Calculations on CdHgOTe (#81) ((001) plane strained biaxially by -0.75%) with GGA-PBEsol yield a theoretical band gap of 0.00 eV.